Computed values

| formula | case | functional | substitutional energy [eV] |
|---|---|---|---|
| chalcopyrite AgGaTe₂ | point defect P_Ga, 1 in 8 | BLYP | 2.02 |